According to PBEsol+DMFT at 600 K, NiCo$_{2}$O$_{6}$ (nickel cobalt oxide) in P-31m (double counting: following, kelvin: 600) has a magnetic-ion character at the poorer band edge in DMFT, set to 0 if gapless or if a wide band determines the gap of 0.0 %.